{"formula": "amorphous-phase InGaZnO4", "case": "O atom (neighbours Ga at 1.83 Å (which has 4 O), Zn at 1.95 Å (4 O), In at 2.06 Å (5 O); 2.53 Å from the defect) at an O vacancy (charge 0; the missing O was bonded to 1 In and 2 Zn; nearest metals Zn at 1.9 Å, In at 1.9 Å, Zn at 2.3 Å, Ga at 2.8 Å and Ga at 3.0 Å)", "xc": "r2SCAN", "remark": "not checked against measurements; a learned potential made the glass; with the core hole its sign may differ", "initial-state chemical shift of the O 1s binding energy from its mean in the defect-free film [eV]": 0.24, "O 1s BE shift (initial state only, same atom, defective minus pristine) [eV]": 0.28}